Simulation summary

compound	space group	theory	net magnetic moment μ [μB per atom]
Ba3Ni2Tc2O12	R3m	r²SCAN+U	0.0